Compound; Space group; Method; Remark; Energy of mixing from YCd4SbO4 and YCd4SbS4 in the P4/mmm structure [meV/atom]
Cd4O2S2SbY; No. 123; GGA-PBEsol; doubtful: it includes the strain energy of another functional's geometry; 127.1